{"formula": "magnesium zinc oxide (Mg5ZnO6)", "sg": "Cm, no. 8", "xc": "DFT (LDA)", "remark": "doubtful: it includes the strain energy of another functional's geometry", "formation energy per atom [eV atom⁻¹]": -2.83}
{"formula": "strontium hafnium nickel silicide (SrHfNi4Si4)", "sg": "C2/m, no. 12", "xc": "DFT (PBEsol)", "cell volume per atom [Å³ per atom]": 14.5}
{"formula": "cadmium nickel chloride (CdNiCl4)", "sg": "I-4, no. 82", "case": "keeping the CdZnCl4 lattice", "xc": "DFT (PBE)", "calculated band-gap energy [eV]": 0.00}
{"formula": "tungsten molybdenum oxide (WMoO6)", "sg": "P4/nmm, no. 129", "case": "P4/nmm configuration, 100% heteroatomic pairs", "xc": "PET-OMAD-S (machine-learned potential)", "cell volume per atom [Å³ per atom]": 13.9}
{"formula": "rubidium tin bromide", "sg": "Pm-3m, no. 221", "case": "(111) biaxial strain, ε = -0.5%", "xc": "DFT (PBE)", "unit-cell edge length a [Å]": 5.873, "ρ [g/cm^3]": 3.639, "average nearest-neighbor distance ⟨d_NN⟩ [Å]": 3.177, "minimum first-shell distance around Rb [Å]": 4.136, "longest Rb–neighbour distance in the first coordination sphere [Å]": 4.169, "ε_⊥ (normal to the (111) plane) [%]": 0.681}
{"formula": "open-framework silicon (Si24)", "case": "(001) biaxial strain, ε = -0.75%", "xc": "PET-OMat-S (machine-learned potential)", "remark": "without LO-TO splitting", "ω_max(Γ) [cm-1]": 520, "experimental value": "unstrained Si (Fd-3m): highest zone-centre phonon 520 cm⁻¹ (Raman scattering)"}
{"formula": "MoW3Se4Te4", "sg": "Cm, no. 8", "case": "(100) biaxial strain, ε = +1.6%", "xc": "PBE+D3(BJ)", "longest Mo–neighbour distance in the first coordination sphere [Å]": 2.712, "ε_⊥ (normal to the (100) plane) [%]": -0.679}
{"formula": "GaBAs2", "sg": "P-4m2, no. 115", "case": "keeping the GaBP2 lattice", "xc": "hybrid DFT (HSE06)", "calculated band-gap energy [eV]": 0.86}